Calculated properties

Q: What does SCAN give for Ta5HfC3Si3 (Cm) (remark: doubtful: it includes the strain energy of another functional's geometry)?
A: The E_form is -0.41 eV atom⁻¹.

Task: estimate the RPBE result for Li2AgBi (Fm-3m).
Answer: E_form -0.35 eV atom⁻¹

Task: estimate the PET-OMAD-S (machine-learned potential) result for LaIn3Si2 (P6/mmm).
Answer: E_form 0.02 eV atom⁻¹

Task: estimate the MACE-MPA-0 (machine-learned potential) result for TaAlB4 (Pmmm).
Answer: E_form -0.35 eV atom⁻¹

Q: What does r2SCAN+rVV10 give for Ru2CoPtSi8 (P2/m) (remark: doubtful: it includes the strain energy of another functional's geometry)?
A: The E_form is -0.35 eV atom⁻¹.

Task: estimate the r2SCAN+D3(BJ) result for LiSiH3O3 (Pna2_1) (remark: doubtful: it includes the strain energy of another functional's geometry).
Answer: E_form -1.45 eV atom⁻¹

Task: estimate the PBE+D3(BJ) result for ScPSe2Te2 (P-6m2).
Answer: E_form -0.44 eV atom⁻¹

Q: What does r²SCAN give for PtNiGeSi (P21/m) (remark: doubtful: it includes the strain energy of another functional's geometry)?
A: The E_form is -0.48 eV atom⁻¹.

Q: What does GGA-PBEsol give for Cs2SnCl3I3 (R3m)?
A: The E_form is -1.35 eV atom⁻¹.

Task: estimate the PBE+U result for Gd2Ru3Si5 (Ibam).
Answer: E_form -0.81 eV atom⁻¹

Q: What does rSCAN give for YScO3 (Pm-3m) (remark: doubtful: it includes the strain energy of another functional's geometry)?
A: The E_form is -3.41 eV atom⁻¹.

Q: What does PBE+D3(BJ) give for GaB5N4P2 (Cm)?
A: The E_form is -0.32 eV atom⁻¹.

Task: estimate the PET-OMat-S (machine-learned potential) result for LaLuS3 (P3m1).
Answer: E_form -2.02 eV atom⁻¹

Task: estimate the GGA-PBE result for Ge3SiO8 (Immm).
Answer: E_form -1.84 eV atom⁻¹

Task: estimate the SCAN result for CoAg (P-6m2) (spins ferromagnetic).
Answer: E_form 0.40 eV atom⁻¹

Q: What does GGA-PBE give for VFe2Sn (I4/mmm)?
A: The E_form is -0.04 eV atom⁻¹.